r²SCAN+rVV10 run on a-InGaZnO4 terminated by OH at an areal density of 6.9 nm⁻², band of the O-H stretch of hydrogen-bonded OH bonded to Hf and In (one mode per cell) at the reacting site before the step O-HfCl3* + H2O → O-HfCl2(OH)* + HCl (earlier: HfCl4 binds at O-H and loses Cl as HCl), simulation cell of 1.2 nm² (remark: such values missed their lab check in r2SCAN+rVV10; one small patch, and a learned potential made the glass; other bonds also changed, which the equation doesn't show) finished: harmonic vibrational wavenumber ν̃ = 2596 1/cm, harmonic frequency with H replaced by D = 1899 1/cm
LAK on r²SCAN geometries run on amorphous multicomponent oxide with In, Ga and Zn cations in a mole ratio of 4:1:1, Zn atom (bonded to 5 O; 3.38 Å from the defect) at interstitial H (charge +1; as a hydroxyl; nearest metals In at 2.5 Å, Zn at 2.5 Å, In at 2.6 Å, In at 2.8 Å and In at 3.0 Å) (remark: such values missed their lab check; a learned potential made the glass) finished: ⁶⁷Zn NMR quadrupolar coupling parameter C_Q = -12.3 MHz
transition-state theory on rev-vdW-DF2//r²SCAN+rVV10 run on H/Si0.5Ge0.5(100)-(2×1) with 1 H on every dimer atom, reaction Si-H* + MgCp2 → Si-Mg(C5H5)* + CpH (ligand exchange on a hydrogen-ended surface), surface supercell of 1.22 nm² (remark: not checked against measurements; one random arrangement of the alloy) finished: log10[k(100 °C)/s⁻¹], starting from the adsorbed state = -1.9, log10[k(200 °C)/s⁻¹], starting from the adsorbed state = 1.2, log10[k(300 °C)/s⁻¹], starting from the adsorbed state = 3.3, log10[k(400 °C)/s⁻¹], starting from the adsorbed state = 4.7
rev-vdW-DF2 with HSE06 band edges run on ordered In0.125Al0.875N in Cm, aluminum-site platinum, ordered compound, not a random alloy, Wyckoff site 2a, 4 × N at d_avg = 1.91 Å, Δμi = 0 for every element i (relative to the pure element) (remark: not checked against measurements) finished: formation energy with the Fermi level at midgap = 7.43 eV, favoured charge state with the Fermi energy at the middle of the band gap = 0.00 e
ωB97M-V/SMD//B3LYP-D4 run on first intermediate along the water-hydrolysis pathway of the Si-O bond of SiF3-OSiH3 (SiO2 cluster) in aqueous solution, no further explicit waters, etchant at 1 mol/L, associative path; at this point: adduct finished: Wiberg bond index (WBI) for the Si-O bond to the departing group = 0.73, IAO charge on the central Si atom = 2.06 e, IAO atomic charge on the departing O atom = -1.03 e
RPBE//r²SCAN+rVV10 run on bare InN(11-20) surface, reaction Ga(C2H5)3(g) → Ga(C2H5)2* + C2H5* (dissociative adsorption; Ga(C2H5)2 goes to the N atom and C2H5 to the In atom) at two bonded surface atoms (bare In and bare N), surface supercell of 1.40 nm² (remark: not checked against measurements) finished: adsorption energy of the reactant before it reacts (negative values mean binding) = -0.34 eV, reaction energy from separated reactants to product = -0.57 eV
ωB97X-D3(BJ) run on gaseous MnCp(CO)2(PH3), name: dicarbonyl(cyclopentadienyl)(phosphine)manganese finished: zero-point vibrational energy = 3.610 eV
r²SCAN run on amorphous multicomponent oxide with In, Ga and Zn cations in a mole ratio of 10:1:1, O atom (bonded to 4 In; 3.32 Å from the defect) at interstitial H (charge +1; as a hydroxyl; nearest metals Zn at 2.5 Å, In at 2.8 Å, In at 2.9 Å, In at 3.0 Å and In at 3.0 Å) (remark: not checked against measurements; a learned potential made the glass; the structure isn't a minimum in HSE06; includes a lasting rearrangement of the glass; without the cell's charged background, about 0.2 eV higher per unit of positive charge; with the core hole its sign may differ) finished: initial-state oxygen 1s core-electron binding energy minus its mean value in the film without defects = -0.04 eV, initial-state O 1s core-level binding energy shift relative to the same atom in the defect-free structure = 0.20 eV
r²SCAN run on monoclinic HfO2 in P21/c, Ti on Hf's site next to Zr on Hf's site, charge 0 finished: Bader effective charge of an individual O atom at a distance of 4.0 Å from the defect center = -1.32 e, Bader effective charge of an individual O atom at a distance of 4.1 Å from the defect center = -1.35 e, Bader effective charge of an individual Hf atom at a distance of 4.1 Å from the defect center = 2.65 e
r²SCAN run on Cu-doped Σ9 (221)[1-10] symmetric tilt grain boundary in bcc Mo, substitutional at Mo site, 1.12 solute atoms/nm² finished: minimum Cu-Mo internuclear distance = 2.41 Å, copper solute charge by Bader partitioning = -0.63 e, increase in normal expansion over the pure, solute-free grain boundary = -0.05 Å
PBEsol ΔSCF on r²SCAN+rVV10 geometries run on clean β-Si3N4(10-10) surface, N atom (bonded to 2 H and C, and to Si of the surface) of intact adsorbed aniline, adsorption density 0.76 nm⁻² (remark: not checked against measurements; at best metastable, as a reacted form is lower; a bond of the surface opens) finished: shift in nitrogen 1s binding energy from that of nitrogen bonded to 2 H and C in gaseous aniline = 3.20 eV
LDA run on coherent, periodic multilayer of rock-salt-type MgO and BeO with layers parallel to (111), alternating 4 and 2 cation layers, zero-stress cell, space group P21/m, pseudocubic axes a ≤ b ≤ c, single domain, 0 K, constant strain (remark: not checked against measurements; r2SCAN+rVV10 misses the rise in permittivity seen in real (Be,Mg)O films) finished: out-of-plane εr between E = ±1 MV/cm = 7.90, field-induced out-of-plane polarization at 1 MV/cm = 0.61 μC/cm2, capacitive energy density with an electric field of 1 MV/cm across the layers = 0.31 J/cm³
r²SCAN run on Au at the Σ3 symmetric tilt boundary with (111) boundary plane and [1-10] tilt axis in fcc Cu, on an Cu site in the boundary plane, one solute per 0.66 nm² (remark: this method missed its lab check) finished: E_seg vs. substitutional solute in bulk Cu (E_seg < 0: segregation favored) = 0.00 eV
optB88-vdW//rev-vdW-DF2 run on loss of one H atom from adsorbed CH3C(C)C(C)CH3 to the Al/Ru-terminated RuAl(110) surface, leaving CH3C(C)C(C)CH2* and H* (remark: not checked against measurements) finished: energy of reaction with all species adsorbed separately = 0.33 eV
RPBE on r²SCAN geometries run on K atom inserted into amorphous TaC, geometry-optimized from the largest cavities, site average (remark: not checked against measurements; a learned potential made the glass; an estimate, as the glass settled further at some sites; the glass settled further at some sites) finished: formation energy in the K-rich limit (bulk K reference) = 2.63 eV
r²SCAN ΔSCF on HSE06 geometries run on amorphous HfO2 on amorphous InGa3Zn2O8, In atom (bonded to 3 O at 2.04 to 2.13 Å and 1 N at 2.31 Å; bonded to the added N; 5.9 Å into the amorphous InGa3Zn2O8 from the other interface) at an O vacancy with added N (charge +1; 6.7 Å into the amorphous InGa3Zn2O8 from the interface) in a stack (remark: atoms' shifts narrowly missed their lab check; one small model of the interface; includes a wider rearrangement of the stack) finished: In 3d binding energy shift relative to the average inside the defect-free amorphous InGa3Zn2O8 = 0.28 eV
PBEsol on HSE06 geometries run on wurtzite GaN in P6_3mc, interstitial gold atom, charge 0, spin 1/2, about C1 symmetry, nucleus: Au with 2 N at 1.99 to 2.04 Å and 5 Ga at 2.29 to 2.69 Å, part of the defect, 2.29 Å from the atom with the most spin finished: integrated spin magnetization in the atom's Voronoi volume = 0.015 electrons
DD-r²SCAN + one-dimensional multiphonon theory with HSE06 coupling run on argutite (GeO2), germanium-site niobium, total magnetic moment 0 μB for q = +1 and 1 μB for q = 0 (remark: other routes probably dominate; such values missed their lab check badly, and real capture can be far faster) finished: electron trapping cross-section at 300 K, direct multiphonon mechanism, trap charge +1 before capture = 1.3e-16 cm²
a collision-limit estimate on CCSD(T)//PBE0-D3(BJ) run on gas-phase reaction Cu(OMe) → Cu + OMe (remark: not checked against measurements; a large T1 diagnostic; the program warned about an electronic state) finished: maximum possible log10 k∞ at 200 °C, k∞ in s⁻¹ = -12.6, maximum possible log10 k∞ at 300 °C, k∞ in s⁻¹ = -7.7, maximum possible log10 k∞ at 400 °C, k∞ in s⁻¹ = -4.2
LAK on r²SCAN geometries run on non-crystalline In-Zn oxide of metal composition In:Zn = 1:3, O atom (bonded to 1 In and 3 Zn; 3.27 Å from the defect) at interstitial H (charge +1; as a hydroxyl; nearest metals Zn at 2.2 Å, Zn at 2.3 Å, Zn at 2.5 Å, Zn at 2.7 Å and Zn at 2.7 Å) (remark: such values missed their lab check; a learned potential made the glass) finished: electric quadrupole coupling constant C_Q of the O-17 nucleus = -2.10 MHz
ωB97X-D3(BJ) run on gas-phase reaction between RuOF4 and GeH3 yielding RuOF3 and GeH3F by abstraction finished: r(Ru–F) of the reacting bond in the first reactant = 1.83 Å, Mayer bond index for the Ru-F bond that reacts in the first reactant = 0.83, Hirshfeld atomic charge on ruthenium in reactant 1 = 1.00 e
r²SCAN run on amorphous multicomponent oxide with In, Ga and Zn cations in a mole ratio of 1:2:1, O atom (bonded to 3 Ga and 1 Zn; 3.63 Å from the defect) at an O vacancy (charge 0; the missing O was bonded to 2 Ga and 2 Zn; nearest metals Ga at 1.3 Å, Zn at 1.8 Å, Zn at 2.0 Å, Ga at 2.4 Å and Ga at 3.2 Å) (remark: not checked against measurements; a learned potential made the glass; includes a lasting rearrangement of the glass; with the core hole its sign may differ) finished: initial-state oxygen 1s core-electron binding energy minus its mean value in the film without defects = 0.87 eV, initial-state O 1s core-level binding energy shift relative to the same atom in the defect-free structure = -0.06 eV
RPBE on r²SCAN+rVV10 geometries run on m-phase (P21/c) HfO2(001) capacitor with Pt(110) top and bottom electrodes shorted together, 8 cation planes, film clamped to the polar phase's lattice, twofold axis a along the polar phase's long axis, fcc Pt strained to the film, abrupt single-domain model (remark: not checked against measurements; the electrode is strained by up to 6.2%; an electrode reconstructed) finished: through-thickness electric field in the film (absolute value) = 0.0 MV/cm
HSE06 ΔSCF on r²SCAN+rVV10 geometries run on AlN(0001), with three F for every four top Al atoms, surface Al atom (bonded to 3 N and F; 1.8 Å below the adsorbate-free surface's top heavy atom; Al-N 1.87 to 1.93 Å, Al-F 1.91 Å) beside intact adsorbed Hf(NMe2)4, coverage 1.00 per nm² (remark: its lab check passed, but had no case like this; the slab has an unscreened polarization field; partly dissociated, with a bond stretched by over 18%; the slab's own field lowers the top's lines by roughly 0.55 eV against the substrate's; a bond of the surface opens) finished: binding energy offset of the aluminum 2p3/2 photoemission peak from the substrate's own peak = 0.82 eV
r²SCAN+rVV10 run on Si(100)-(2×1), with one NH2 and one H on each dimer, and every NH2 on the same side of the row, reaction N-H* + ZrCp(NMe2)3 → N-Zr(C5H5)(NMe2)2* + HNMe2 (first ligand exchange), 1.18 nm² cell finished: ZPE correction to the activation energy relative to the adsorbed state = -0.07 eV, ZPE contribution to the barrier height measured from the separated reactants = -0.05 eV, ZPE correction to E_ads (before reaction) = 0.01 eV, ΔZPVE from isolated reactants to isolated products = 0.02 eV
r²SCAN+rVV10 run on silanol-terminated SiO2 (α-cristobalite, (101) face) with 4.9 single ≡Si–OH sites per nm², Zr atom (in a molecule with no bond to the surface; bonded to 4 N) of intact adsorbed Zr(NMe2)4, adsorption density 0.61 nm⁻² (remark: at best metastable, as a reacted form is lower) finished: smallest bond length d(Zr–N) = 2.02 Å, distance from Zr to its farthest bonded N neighbor = 2.12 Å, vertical distance above the highest heavy atom of the adsorbate-free surface = 2.9 Å
DD-PBE0 run on missing oxygen atom in amorphous In-Ge oxide with an In-to-Ge atomic ratio of 5:1, site average (remark: a learned potential made the glass; not checked against measurements; only 10 of 24 sites gave a value; in r2SCAN it would probably ionise first at most sites; a larger cell would probably lower r2SCAN's barrier at most sites) finished: lowest vacancy hopping barrier for a single hop in the 0 charge state = 1.99 eV
LC-ωPBE-D3(BJ)/SMD//B3LYP-D4 with no outer waters run on the aqueous conversion of [Cd(C3H4N2)2(H2O)4]²⁺ (octahedral, singlet, ligand bound by 2 ring N, protonated at ring N ×2) to [Cd(C3H4N2)2(H2O)5]²⁺ (pentagonal bipyramidal, singlet, ligand bound by 2 ring N, protonated at ring N ×2), balanced by liquid water; ligand, in any protonation state: imidazole (remark: not checked against measurements) finished: standard Gibbs energy difference (products − reactants) at 25 °C = 16.5 kJ mol⁻¹
TASK on r²SCAN geometries run on β-Ga2O3 (space group C2/m) doped with 1.6×10²¹ cm⁻³ Ta (4.17% substitution on the Ga sublattice), periodically repeated neutral dopants, site with 6 O neighbors and point symmetry m, r2SCAN lattice constants of the pristine host, no SOC (remark: the same calculation in HSE06 missed its lab check; dopant states pin the Fermi level, so the carrier count is an estimate) finished: electron optical effective mass along a from the rigid bands of the pristine host at equal carrier density = 0.478 m0, b-axis optical effective mass of the pure host with the Fermi level rigidly shifted to give the same electron density = 0.452 m0, rigid-band optical effective mass of the undoped host along c* at the same electron density = 0.447 m0
PBEsol ΔSCF on r²SCAN geometries run on amorphous Ta2O5 between TiN(001) electrodes with 5.2 more O per nm², Ti atom (bonded to 5 N at 1.93 to 2.13 Å; 2.2 Å from the defect's centre; in the electrode's outer plane) at an O vacancy (1.9 Å into the amorphous Ta2O5 from the electrode's outer plane) in a stack (remark: atoms' shifts narrowly missed their lab check; one small model of the interface; a lower structure may be missing) finished: XPS binding-energy shift of Ti 2p from the same atom's defect-free value = -0.34 eV, initial-state component of the Ti 2p CLS vs. the same atom in the defect-free cell = 0.02 eV, ΔEB^final(Ti 2p), screening term only, vs. the same atom without the defect = -0.36 eV
HSE06 on r²SCAN geometries run on non-crystalline Ga-Zn oxide of metal composition Ga:Zn = 5:1, Zn atom (bonded to 4 O; to 3 O without the defect; 2.54 Å from the defect) at interstitial H (charge -1; as a hydroxyl; nearest metals Ga at 2.4 Å, Zn at 2.5 Å, Zn at 2.5 Å, Ga at 2.6 Å and Ga at 2.7 Å) (remark: such values missed their lab check; a learned potential made the glass; metals trap two of the electrons; includes a lasting rearrangement of the glass) finished: ⁶⁷Zn NMR quadrupolar coupling parameter C_Q = 30.2 MHz
GGA-PBEsol run on O at the Σ3 (111)[1-10] symmetric tilt grain boundary in bcc Ta, one solute atom per 0.76 nm² (remark: the same calculation in r2SCAN missed its lab check) finished: segregation energy at the most stable site, relative to an interstitial site in bulk Ta (negative = favorable segregation) = -0.61 eV